{"formula": "single Ir impurity atom in amorphous BN with sp² bonding", "case": "mean over the most stable site of each cell", "xc": "r2SCAN+rVV10 on r2SCAN geometries", "remark": "not checked against measurements; the glass is a bond-switching model; the guest binds to a flaw of the glass in some cells; an electronic state is unsure", "(+2/+1) defect level above the top of the valence band [eV]": 0.10}
{"formula": "diamond (space group Fd-3m) doped with 3.12 at.% substitutional antimony on carbon sites (5.5×10²¹ atoms/cm³)", "case": "periodic charge-neutral doping, pristine r2SCAN lattice constants, SOC not included", "xc": "LAK on r2SCAN geometries", "remark": "not checked against measurements", "zone-folding-corrected Fermi velocity ratio vF(doped)/vF(undoped band)": 0.91, "Fermi-surface spectral weight of the unfolded band [%]": 82, "Sb contribution to the band at the Fermi level [%]": 20, "host band weight on the substitution site before doping (at the Fermi surface) [%]": 3.1}
{"formula": "zinc-blende GaAs", "sg": "F-43m", "case": "N_As-V_As complex, net magnetization 0 μB (q = +1), 1 μB (q = 0)", "xc": "HISS", "remark": "one charge is never the lowest (negative U); this method missed its lab check", "(+1/0) defect level above the top of the valence band [eV]": 1.02, "(+1/0) defect level below the bottom of the conduction band [eV]": 0.70}
{"formula": "Sc_Rh defect 1.2 Å below the Rh(110) surface", "xc": "rev-vdW-DF2", "remark": "this method missed its lab check on pure metals", "E_sub (Sc replacing Rh, solid Sc and Rh as references) [eV]": -2.49}